Ag2GeS3 in Cc, under biaxial strain of +1% in the (010) plane by PET-OMAD-S (machine-learned potential) → frequency of the lowest Γ-point optical mode (negative values denote imaginary frequencies) 28.95 cm^-1
h-BN, +1.5% [1-100] uniaxial strain, lateral dimensions fixed by rVV10 → frequency of the lowest Γ-point optical mode (negative values denote imaginary frequencies) 47.30 cm^-1
cubic CaSiO3 perovskite in Pm-3m, +1.5% biaxial strain in the (110) plane by B1WC → frequency of the lowest Γ-point optical mode (negative values denote imaginary frequencies) 203.3 cm^-1
B3GaAs4 in P3m1 by PBEsol → frequency of the lowest Γ-point optical mode (negative values denote imaginary frequencies) 62.71 cm^-1
Li2CsSeCl in I4mm by PET-OMAD-S (machine-learned potential) → frequency of the lowest Γ-point optical mode (negative values denote imaginary frequencies) 57.93 cm^-1
InAl3P2Sb2 in P-4m2 by PBEsol → frequency of the lowest Γ-point optical mode (negative values denote imaginary frequencies) 54.25 cm^-1
PbAuNi2 in P4/mmm by PBEsol → frequency of the lowest Γ-point optical mode (negative values denote imaginary frequencies) 38.67 cm^-1
Ni4Sr3BaSi4 in I4mm, at a pressure of 2 GPa by PBEsol → frequency of the lowest Γ-point optical mode (negative values denote imaginary frequencies) 83.51 cm^-1
Sc6Mg2C in Fm-3m by MACE-MPA-0 (machine-learned potential) → frequency of the lowest Γ-point optical mode (negative values denote imaginary frequencies) 57.98 cm^-1
AlLaZnIn2 in I4mm by PBEsol → frequency of the lowest Γ-point optical mode (negative values denote imaginary frequencies) 59.81 cm^-1, phonon contribution to the basal-plane electrical resistivity at 300 K 17.50 micro-ohm cm, phonon contribution to the c-axis resistivity at 300 K 33.76 micro-ohm cm, electron-phonon coupling strength λ 0.212, electronic mean free path at T = 300 K 14.09 nm
InCaSr2N in P4/mmm by HSE12s → frequency of the lowest Γ-point optical mode (negative values denote imaginary frequencies) 77.69 cm^-1
ScLa2Si2 in Immm by HSE06 → frequency of the lowest Γ-point optical mode (negative values denote imaginary frequencies) 92.66 cm^-1
CaKI2Br in P1, under biaxial strain of +3% in the (001) plane by PBEsol → frequency of the lowest Γ-point optical mode (negative values denote imaginary frequencies) 31.03 cm^-1, average high-frequency dielectric constant 3.113, static refractive index n(0) averaged over directions 1.764
K2CaH3F in Immm by PBEsol+D4 → frequency of the lowest Γ-point optical mode (negative values denote imaginary frequencies) 69.83 cm^-1, average high-frequency dielectric constant 2.779, static refractive index n(0) averaged over directions 1.667
Ni5Fe4 in I4/mmm by EAM (force field) → frequency of the lowest Γ-point optical mode (negative values denote imaginary frequencies) 151.9 cm^-1
AgIO3 in R3m by SevenNet-0+D3(BJ) (machine-learned potential) → frequency of the lowest Γ-point optical mode (negative values denote imaginary frequencies) -97.71 cm^-1